Simulation summary

* CuGa3P2Se2 in P-4m2: SG4 single-crystal elastic constant C13 60.87 GPa, single-crystal elastic constant C33 112.0 GPa, single-crystal elastic constant C44 48.49 GPa, Poisson's ratio ν$_{H}$ in the Hill approximation 0.290, longitudinal acoustic velocity (polycrystalline average) 5.103 km/s, isotropic aggregate V$_{S}$ 2.776 km/s